DFT results

- ordered GaP$_{0.625}$Sb$_{0.375}$ (No. 146), neutral Ga-site vacancy (next to 2 P and 2 Sb), 32-atom host supercell, chemical potentials taken from the elemental phases: r²SCAN E$_{f}$ 2.09 eV